According to SevenNet-l3i5 (machine-learned potential), Hf₂TaNbGe₂ [Immm] has a heat of formation of -0.6 eV/atom. According to r2SCAN+rVV10, a germanium atom occupying a tungsten lattice site (Ge_W) in 2H-tungsten(IV) selenide (1 in every 18 substituted) has a total magnetization of the cell of 2 μB and a maximum atom-resolved spin moment of 0.214 μB.